First-principles data

* Ra3S7Th (Imm2, no. 44): HSE06 calculated smallest direct gap 3.05 eV, calculated E_gap with SO coupling 2.88 eV, calculated smallest direct gap including spin–orbit coupling (SOC) 3.02 eV
* Ba2SnGe2 (Cmmm): r2SCAN average net Bader charge per Ba atom 1.20 e, average net Bader charge per Sn atom -0.84 e, average net Bader charge per Ge atom -0.78 e
* Nb5Ru6Zr (P2/m, no. 10): r2SCAN average volume of zirconium atoms by Bader partitioning 12.0 Å³, average volume of niobium atoms by Bader partitioning 13.5 Å³, average volume of ruthenium atoms by Bader partitioning 18.8 Å³
* Sc6YZr2 (P-6m2, no. 187): r2SCAN magnetisation μ0M 0.043 T, P(EF) -1 %
* CoY5 (C2/m, no. 12): r2SCAN heat of formation 0.01 eV/atom
* Ca3ZnAl3Ge2 (P-62m): r2SCAN bulk modulus B0 62 GPa
* ClCrSe (P3m1, no. 156): r2SCAN+rVV10 mean atomic volume 21.4 Å3/atom
* ordered Zr0.25Ti0.75Zn2 (P3m1, no. 156): r2SCAN partial DOS of Zr 4d states at EF per eV and Zr atom 0.91, partial DOS of Ti 3d states at EF per eV and Ti atom 1.02, partial DOS of Zn 3d states at EF per eV and Zn atom 0.015
* Ir3La2PtSi4 (P-4m2, no. 115): r2SCAN partial DOS of La 5d states at EF per eV and La atom 0.61, partial DOS of La 4f states at EF per eV and La atom 0.073, partial DOS of Ir 5d states at EF per eV and Ir atom 0.45, partial DOS of Pt 5d states at EF per eV and Pt atom 0.27, partial DOS of Si 3p states at EF per eV and Si atom 0.33
* La6Ge2SiTe3 (C2/m): r2SCAN+rVV10 ε′(633 nm) 6.1, imaginary part of the relative permittivity at 633 nm 6.9
* Al2Bi6Ca5 (Pbam, no. 55): r2SCAN+rVV10 partial DOS of Ca 3d states at EF per eV and Ca atom 0.082, partial DOS of Al 3p states at EF per eV and Al atom 0.029, partial DOS of Bi 6s states at EF per eV and Bi atom 0.008, partial DOS of Bi 6p states at EF per eV and Bi atom 0.28
* CdGe2Nd2 (P4/mbm, no. 127): r2SCAN mean atomic volume 24.4 Å3/atom